First-principles data

compound, symmetry, system, lab value, functional, remark, result
Ga2AsSb, Pmn21, "Fe substituting for Ga (next to 1 As and 3 Sb), 1 in 16", "undoped GaAs0.5Sb0.5 (alloy, F-43m): band gap = 0.81 eV", HSE06 hybrid DFT, "doubtful: the run may have ended in a false, metastable or unconverged electronic or spin state", calculated widest gap in the density of states around EF 0.330 eV; calculated gap between the highest occupied and lowest unoccupied levels 0.000 eV; net spin magnetic moment per cell 3 μ_B; largest on-site spin moment 3.337 μ_B
Mo3S3SeTe2, "Cm, #8", -, -, GW (G₀W₀@r2SCAN), -, calculated widest gap in the density of states around EF 0.947 eV; calculated gap between the highest occupied and lowest unoccupied levels 0.947 eV
BaAu2P4, "Fddd, #70", "substitutional Sb impurity at the P site (Sb_P), 1 in every 16 substituted", -, B3LYP, -, calculated widest gap in the density of states around EF 1.192 eV; calculated gap between the highest occupied and lowest unoccupied levels 1.192 eV
FrPbF3, R3c, -, -, SCAN0, -, calculated widest gap in the density of states around EF 5.359 eV; calculated gap between the highest occupied and lowest unoccupied levels 5.359 eV